Calculated properties

r2SCAN+rVV10 run on FSG (SiOF) with 7 at.% F (modeled as Si₃₆F₈O₆₈), reaction Si-F + HBr → Si-Br + HF of one molecule with one Si-F bond, at one 1.58 Å bond picked for a low product, with the attacked Si bonded to 1 F and 3 O, and the leaving F to 1 Si, in the product (remark: the glass is a bond-switching model) finished: net charge on the attacked Si by Bader partitioning = 3.16 e, Bader charge q of the Br from the incoming molecule = -0.69 e
r2SCAN+rVV10 run on Si₄O₅N₂ (amorphous), reaction Si-N + HF → Si-F + H-N of one molecule with one Si-N bond, at one 1.84 Å bond picked for a low product, with the attacked Si bonded to 3 O and 1 N, and the leaving N to 3 Si at angles of 110° and 142° to the bond, before the molecule comes (remark: a learned potential made the glass) finished: net charge on the attacked Si by Bader partitioning = 3.19 e, q_Bader(leaving N) = -2.26 e
r2SCAN+rVV10 run on P2O5-SiO2 glass with an atomic ratio Si:P of 8:1 (model composition Si₃₂P₄O₇₄), reaction Si-O + HBr → Si-Br + H-O of one molecule with one Si-O bond, at one 1.63 Å bond picked for a low transition state, with the attacked Si bonded to 4 O, and the leaving O to 2 Si at an angle of 127° to the bond, before the molecule comes (remark: the glass is a bond-switching model) finished: net charge on the attacked Si by Bader partitioning = 3.27 e, q_Bader(leaving O) = -1.62 e
r2SCAN+rVV10 run on organosilicate glass (SiCOH) with CH2 as a quarter of its bridges (modelled as Si32C16O48H32), reaction Si-C + HCl → Si-Cl + H-C of one molecule with one Si-C bond, at one 1.84 Å bond picked as typical, with the attacked Si bonded to 3 O and 1 C, and the leaving C to 2 H and 2 Si at angles of 105°, 106° and 132° to the bond, before the molecule comes (remark: the glass is a bond-switching model) finished: net charge on the attacked Si by Bader partitioning = 3.15 e, q_Bader(leaving C) = -1.47 e
r2SCAN+rVV10 run on a-SiOCN containing 11 at.% H (Si₄₀O₄₀N₁₈C₁₀H₁₄ cell), reaction Si-C + NH3 → Si-NH2 + H-C of one molecule with one Si-C bond, at one 1.84 Å bond picked as typical, with the attacked Si bonded to 1 O and 3 C, and the leaving C to 2 H and 2 Si at angles of 105°, 109° and 114° to the bond, before the molecule comes (remark: the glass is a bond-switching model) finished: net charge on the attacked Si by Bader partitioning = 2.88 e, q_Bader(leaving C) = -1.48 e
r2SCAN+rVV10 run on amorphous SiCN:H with a hydrogen content of 21 at.% (simulation cell Si₄₆N₃₂C₂₆H₂₈), reaction Si-N + HF → Si-F + H-N of one molecule with one Si-N bond, at one 1.81 Å bond picked for a low transition state, with the attacked Si bonded to 2 N and 2 C, and the leaving N to 3 Si at angles of 95° and 130° to the bond, at the transition state (remark: the glass is a bond-switching model; the highest of 2 saddles) finished: net charge on the attacked Si by Bader partitioning = 2.86 e, q_Bader(leaving N) = -2.10 e, Bader charge q of the F from the incoming molecule = -0.81 e, Bader charge of the transferred hydrogen = 0.53 e
r2SCAN+rVV10 run on Si₂N₂O (amorphous), reaction Si-N + H2O → Si-OH + H-N of one molecule with one Si-N bond, at one 1.75 Å bond picked as typical, with the attacked Si bonded to 4 N, and the leaving N to 3 Si at angles of 90° and 151° to the bond, with the molecule beside it, before it reacts (remark: a learned potential made the glass; other bonds change too) finished: net charge on the attacked Si by Bader partitioning = 3.11 e, q_Bader(leaving N) = -2.29 e, Bader charge q of the O from the incoming molecule = -1.39 e, Bader charge of the transferred hydrogen = 0.66 e
r2SCAN+rVV10 run on a-SiC:H with 42 at.% H (modeled as Si₄₀C₄₄H₆₀), reaction Si-H + H2O → Si-OH + H2 of one molecule with one Si-H bond, at one 1.48 Å bond picked as typical, with the attacked Si bonded to H at 1.48, C at 1.87, C at 1.89 and C at 1.90 Å, and the leaving H to 1 Si, at the transition state (remark: the glass is a bond-switching model; other bonds change too) finished: net charge on the attacked Si by Bader partitioning = 2.72 e, q_Bader(leaving H) = -0.65 e, Bader charge q of the O from the incoming molecule = -1.37 e, Bader charge of the transferred hydrogen = 0.64 e
r2SCAN+rVV10 run on amorphous CaMgSi2O6, reaction Si-O + H2O → Si-OH + H-O of one molecule with one Si-O bond, at one 1.62 Å bond picked as typical, with the attacked Si bonded to 4 O, and the leaving O to 1 Si and 2 Ca at angles of 94° and 108° to the bond, with the molecule beside it, before it reacts (remark: a learned potential made the glass; other bonds change too) finished: net charge on the attacked Si by Bader partitioning = 3.20 e, q_Bader(leaving O) = -1.55 e, Bader charge q of the O from the incoming molecule = -1.30 e, Bader charge of the transferred hydrogen = 0.64 e
r2SCAN+rVV10 run on amorphous SiN:H containing 20 at.% hydrogen (modeled as Si₄₄N₆₂H₂₆), reaction Si-N + H2 → Si-H + H-N of one molecule with one Si-N bond, at one 1.71 Å bond picked as typical, with the attacked Si bonded to 4 N, and the leaving N to 3 Si at angles of 117° and 126° to the bond, in the product (remark: the glass is a bond-switching model; the attacked bond doesn't fully break) finished: net charge on the attacked Si by Bader partitioning = 3.04 e, q_Bader(leaving N) = -2.05 e, Bader effective charge of the attacking H atom from the molecule = -0.69 e, Bader charge of the transferred hydrogen = 0.45 e
r2SCAN+rVV10 run on organosilica glass (SiCOH) with Si:CH3 = 3:2 (model composition Si₂₇C₁₈O₄₅H₅₄), reaction Si-CH3 + H2S → Si-SH + CH4 of one molecule with one Si-CH3 bond, at one 1.83 Å bond picked as typical, with the attacked Si bonded to 3 O and 1 C, and the leaving C to 3 H and 1 Si at angles of 109°, 110° and 113° to the bond, in the product (remark: the glass is a bond-switching model) finished: net charge on the attacked Si by Bader partitioning = 3.14 e, Bader charge q of the S from the incoming molecule = -0.72 e
r2SCAN+rVV10 run on amorphous SiCN:H with a hydrogen content of 39 at.% (simulation cell Si₃₆N₂₂C₂₈H₅₄), reaction Si-N + H2O → Si-OH + H-N of one molecule with one Si-N bond, at one 1.72 Å bond picked as typical, with the attacked Si bonded to 4 N, and the leaving N to 3 Si at angles of 120° and 127° to the bond, before the molecule comes (remark: the glass is a bond-switching model) finished: net charge on the attacked Si by Bader partitioning = 3.09 e, q_Bader(leaving N) = -2.32 e